DFT results

Formula; Space group; System; Functional; Remark; Result
monoclinic Ag3 F7 Hf1; Cm; -; HSE06; without LO-TO splitting; highest zone-center phonon frequency 549 cm⁻¹
monoclinic Al1 B2 Ga1 P4; Pm; -; HSE06; -; theoretical band gap 1.2 eV
trigonal Hf1 Ru3 Ta1 Ti1; P3m1; -; optB86b-vdW; -; density of states within about 0.2 eV of the Fermi level 0.666 states/eV per atom
Sn2CGe; P63mc; -3.6% biaxial strain in the (10-10) plane; LDA; -; theoretical band gap 0.0 eV
trigonal Al5 As2 In1 P4; P3m1; -; PET-MAD-S 1.6 (machine-learned potential); -; volume 22 Å³ per atom
hexagonal Ga1 Pd1 Sc1; P-6m2; -; HSE06; -; formation energy -1.0 eV per atom
D022 tantalum trialuminide; I4/mmm; +0.75% shear deformation between [100] and [001]; rSCAN; -; "density of states within about 0.2 eV of the Fermi level 0.149 states/eV per atom; energy relative to the unstrained cell 0.311 meV/atom; shear stress 0.849 GPa"
rhombohedral S1 Se3 Sn5 Te1; R3m; -; LDA; -; formation energy -0.4 eV per atom
TaS2IBr; P-1; -; rev-vdW-DF2; -; theoretical smallest direct gap 1.424 eV
tetragonal Au6 Mo1 Zn1; P4/mmm; -; AM05; doubtful: it includes the strain energy of another functional's geometry; formation energy 0.2 eV per atom
orthorhombic ordered Ge0.25Si0.75O2; Cmmm; -; LDA; -; volume 8 Å³ per atom
tetragonal Ca1 Hf1 Ir2 Nb1; I-4m2; in the unit cell of CaTiNbIr2; r2SCAN; -; resistivity at 300 K 23 μΩ cm
tetragonal ZrSb2 (zirconium diantimonide); I4/mcm; -; MACE-MPA-0 (machine-learned potential); without LO-TO splitting; highest zone-center phonon frequency 166 cm⁻¹
monoclinic Cd2 Cl6 Mg1; C2/m; -; HSE06+D3(BJ); -; lowest optical phonon at the zone centre (negative if imaginary) 38.94 cm⁻¹
monoclinic K3 P1 S1 Se3; Cm; -; HSE06; -; theoretical band gap 3.4 eV
SrAg2PbS4; I-42m; -1.5% uniaxial strain along [100]; r2SCAN; -; lowest optical phonon at the zone centre (negative if imaginary) 58.16 cm⁻¹
Ag5BrI4; I4/mmm; -; PBEsol+D3(BJ); doubtful; mean electron effective mass 0.27 electron masses
TaRhCu2; I-4m2; -; MACE-MPA-0 (machine-learned potential); -; formation energy -0.2 eV per atom
TaMoCN; Pmm2; -; PBEsol+DMFT; -; "largest lasting moment of a d shell in the paramagnet 0.000 μB; largest instantaneous moment of a d shell 1.684 μB; mass enhancement of the quasiparticles 1.043"
hexagonal PF5 (pentafluorophosphorane); P63/mmc; under an applied pressure of 1 GPa; HSE06+D3; -; volume 13 Å³ per atom
orthorhombic Cd1 Hg1 S3 Se1 Zn2; Amm2; +2.25% (100) biaxial strain; LDA (VWN); doubtful: the gap is so narrow that the bands may be crossed or inverted; theoretical band gap 0.1 eV
tetragonal K2 Na2 O1 Se1; P4mm; -0.8% (100) biaxial strain; PET-OMat-S (machine-learned potential); -; volume 23 Å³ per atom
orthorhombic As1 B4 P2 Sb1; Pmm2; under an applied pressure of 20 GPa; PBEsol; without LO-TO splitting; highest zone-center phonon frequency 842 cm⁻¹
tetragonal F4 Nb1 Rb2; I4/mmm; -; PBEsol; -; volume 18 Å³ per atom
ilmenite-type zinc tin trioxide; R-3; +2.4% uniaxial deformation along [0001]; rigid-ion Morse (force field); -; "energy relative to the unstrained cell 3.941 meV/atom; uniaxial stress, positive in tension 4.643 GPa"
tetragonal Mg1 Sb1 Sr1; I4/mmm; under an applied pressure of 8 GPa; SOGGA; without LO-TO splitting; highest zone-center phonon frequency 278 cm⁻¹
Al5Sb3As2; Cm; +2.25% biaxial strain in the (001) plane, other dimensions held; BEEF-vdW; -; theoretical band gap 0.9 eV
B19 TiAu martensite; -; -; r2SCAN; -; longest distance from Au to its first shell of neighbours 2.961 Å
In2AlGaS4; Cm; -; OFR2; -; mean electron effective mass 0.28 electron masses
tetragonal Au1 Ga1 Ni2; P4/mmm; -2.4% (001) biaxial strain; r2SCAN+rVV10; -; "density of states within about 0.2 eV of the Fermi level 0.416 states/eV per atom; mean Fermi velocity 2.108 10⁵ m/s; energy relative to the unstrained cell 9.637 meV/atom; mean in-plane stress, positive in tension -5.324 GPa"
tetragonal Ba1 Hf1 O6 Pb2; P4mm; -; r2SCAN; -; volume 15 Å³ per atom
trigonal Br6 Li2 Th1; P-31m; -; MACE-MPA-0+D3(BJ) (machine-learned potential); without LO-TO splitting; highest zone-center phonon frequency 277 cm⁻¹